Calculated properties

## NaTl₂ (I4/mmm)
derived from the RPA on formation and cohesion (on PBEsol's orbitals) results
energy of formation of the compound per atom of thallium at the RPA level: -0.14 eV